Simulation summary

bare Mo(110) surface, adsorbed atomic H, surface coverage 0.89 nm⁻² by r2SCAN on r2SCAN+rVV10 geometries => surface work function in the presence of the adsorbate 4.63 eV